DFT results

Compound & Space group & System & Method & Remark & Result \\
\hline
beta-Si3N4 & P63/m & O on N's site, on the N site with 3 Si neighbours at a mean 1.73 Å, net spin 0 μB at charge +1 and 1 μB at charge 0 & r2SCAN & one charge is never the lowest (negative U); such values missed their lab check & energy released on relaxing charge state +1 from the equilibrium geometry of charge state 0 to its own 2.65 eV \\
m-HfO$_2$ & - & Hf-site Sr (Sr$_{Hf}$), spin magnetic moments of 0 and 1 μB in charge states 0 and -1, respectively, metastable in charge state -1 & r2SCAN & one charge is never the lowest (negative U); such values missed their lab check & energy released on relaxing charge state -1 from the equilibrium geometry of charge state 0 to its own 4.12 eV \\
4H-SiC & P63mc & S on Si's site, on the quasi-cubic site of Si, net spin 1 μB at charge +1 and 0 μB at charge 0 & r2SCAN & the same atoms are lower as another defect; such values missed their lab check & energy released on relaxing charge state +1 from the equilibrium geometry of charge state 0 to its own 0.40 eV; HR factor, q = +1, starting at the q = 0 geometry 6.1; effective vibrational quantum ħΩ at charge +1 along the generalized coordinate Q between charge states +1 and 0 58 meV; energy released on relaxing charge state 0 from the equilibrium geometry of charge state +1 to its own 0.37 eV; HR factor, q = 0, starting at the q = +1 geometry 5.6; effective vibrational quantum ħΩ at charge 0 along the generalized coordinate Q between charge states +1 and 0 58 meV \\
beta-Ga$_2$O$_3$ & C2/m, No. 12 & O-site N (N$_{O}$), 3-coordinate O site, mean O–Ga bond length 1.87 Å, spin-only moments 1 μB (charge 0) and 0 μB (charge -1), charge -1 in a higher-lying local minimum & HSE06 & such values missed their lab check & energy released on relaxing charge state 0 from the equilibrium geometry of charge state -1 to its own 1.09 eV; HR factor, q = 0, starting at the q = -1 geometry 23; effective vibrational quantum ħΩ at charge 0 along the generalized coordinate Q between charge states 0 and -1 41 meV; energy released on relaxing charge state -1 from the equilibrium geometry of charge state 0 to its own 1.12 eV; HR factor, q = -1, starting at the q = 0 geometry 23; effective vibrational quantum ħΩ at charge -1 along the generalized coordinate Q between charge states 0 and -1 43 meV \\